Computed values

formula	system	theory	remark	result
gaseous RuOCl2	name: dichlorooxoruthenium	ωB97M-V//ωB97X-D3(BJ)	a ground state's spin is unsure	change in the cation's energy on relaxing from the neutral's geometry -0.10 eV; change in the anion's energy on relaxing from the neutral's geometry -0.31 eV
gaseous Pt(MeCp)Me3	name: trimethyl(methylcyclopentadienyl)platinum	ωB97M-V//ωB97X-D3(BJ)	-	change in the cation's energy on relaxing from the neutral's geometry -0.37 eV